Simulation summary

When the recoil ejection of HfF from the surface of reconstructed bare monoclinic HfO$_2$(001) with O then replaced by 2 F at 8.5 per nm² (HfF kicked as a whole normal to and out of the surface, 1 Hf-O and 5 Hf-F bonds to the surface, Hf lying 1.57 Å below the top atom, 1.06 nm² lateral cell, 0 K) is calculated with r²SCAN, the pre-kick Hf-O surface-attachment bond length is 2.23 angstrom, the mean length of its Hf-F bonds to the surface before the kick is 2.11 angstrom, the intragroup Hf-F bond length before the kick is 1.87 angstrom, the Q$_{Bader}$(group) before recoil is 2.15 e, the initial Bader charge of the Hf recoil atom is 2.79 e and the mean partial charge from Bader analysis on the fluorine attached to it before momentum transfer is -0.74 e.